DFT results

DFT-r2SCAN predicts that SrLi2Na2P2 (R-3m) has a formation energy of -0.83 eV per atom.
DFT-HSE06 predicts that NiW2Ta3 (P4/mmm) has a formation energy of -0.06 eV per atom.
OFR2 gives ZrHf2N2 (R-3m) a formation energy of -1.67 eV per atom.
DFT-HSE06 predicts that Ga2W (Cmcm) has a formation energy of 0.04 eV per atom.
PET-MAD-S 1.6 (machine-learned potential) gives AlZnCuCa (R3m) a formation energy of -0.30 eV per atom.
DFT-PBEsol predicts that AgCuNb (P63/mmc) has a formation energy of 0.11 eV per atom.
r²SCAN+D4 predicts that ZnCd5Se3Te3 (P3m1) has a formation energy of -0.63 eV per atom.
DFT-PBEsol gives GaIn3N3Sb (R3m) a formation energy of 0.09 eV per atom.
GAM predicts that HgZnCd4Se6 (P1) has a formation energy of -0.45 eV per atom.
SevenNet-l3i5 (machine-learned potential) gives SnRe3Ge2 (P6/mmm) a formation energy of 0.42 eV per atom.
AM05 predicts that LaCo2In2B (P4/mmm) (remark: doubtful: it includes the strain energy of another functional's geometry) has a formation energy of -0.23 eV per atom.
PET-OMat-S (machine-learned potential) predicts that HgNaCsTe2 (I-4m2) has a formation energy of -0.74 eV per atom.
DFT-r2SCAN predicts that ordered NaHgTe0.75Se0.25 (Cm) has a formation energy of -0.61 eV per atom.
DFT-PBEsol gives Ba3OTe2 (P-3m1) a formation energy of -1.86 eV per atom.
PET-OMAD-S (machine-learned potential) gives TiTaCu2 (Pmmm) a formation energy of 0.01 eV per atom.
LAK predicts that AlBiO3 (Amm2) (remark: doubtful: it includes the strain energy of another functional's geometry) has a formation energy of -2.27 eV per atom.
PET-MAD-S 1.6 (machine-learned potential) predicts that SnGe2 (P-3m1) has a formation energy of 0.04 eV per atom.
MS-PBEl predicts that HgTa5 (P4/mmm) has a formation energy of 0.19 eV per atom.
DFT (LDA) gives full-Heusler SnCo2Fe a formation energy of 0.00 eV per atom.
DFT-PBEsol gives Pt2HfLaGe2 (P-3m1) a formation energy of -1.03 eV per atom.
DFT-r2SCAN predicts that AgRuW2 (Cmmm) has a formation energy of 0.47 eV per atom.
DFT (LDA) predicts that ordered HgS0.25Se0.5Te0.25 (Pmm2) has a formation energy of -0.19 eV per atom.
r²SCAN+D3(BJ)-ATM predicts that HfBi2MgO6 (R3) has a formation energy of -2.37 eV per atom.
DFT-PBEsol predicts that AlIrHfMg (F-43m) has a formation energy of -0.63 eV per atom.
DFT-r2SCAN gives Pd3LiNaO4 (Imm2) a formation energy of -1.02 eV per atom.
r²SCAN+rVV10 predicts that Ga2CrO4 (P-3m1) has a formation energy of -1.98 eV per atom.
LAK predicts that AlNi2Mg (P63/mmc) has a formation energy of -0.23 eV per atom.
MACE-MPA-0 (machine-learned potential) gives GaHf2P (P63/mmc) a formation energy of -0.82 eV per atom.
rSCAN gives GaCu2Mn (Fm-3m) (remark: doubtful: it includes the strain energy of another functional's geometry) a formation energy of -0.15 eV per atom.
DFT (LDA) gives Ti2PbBaO6 (Pmm2) (remark: doubtful: it includes the strain energy of another functional's geometry) a formation energy of -3.11 eV per atom.
DFT-r2SCAN predicts that Cu4ZnRh (F-43m) has a formation energy of 0.03 eV per atom.
SOGGA predicts that ZrHf3CN3 (Pm-3m) has a formation energy of -1.78 eV per atom.